{"formula": "TaSe2", "sg": "P63/mmc", "case": "sheet, 4 layers", "xc": "r²SCAN", "density of states within about 0.2 eV of the Fermi level [states/eV per atom]": 0.772}
{"formula": "MgAl4", "sg": "R-3m", "case": "(10-11) facet, 10.1 Å slab", "xc": "PBE", "remark": "doubtful", "density of states within about 0.2 eV of the Fermi level [states/eV per atom]": 0.415}